| Formula | Space group | Functional | Result |
|---|---|---|---|
| ZnGeP₂ | Pmc2₁ | DFT (r2SCAN) | mean effective mass m* of the heavier charge carrier 0.38 m₀ |
| ordered K₀.₅Na₀.₅N₃ | P4/nbm | DFT (r2SCAN) | ε(0) 6 |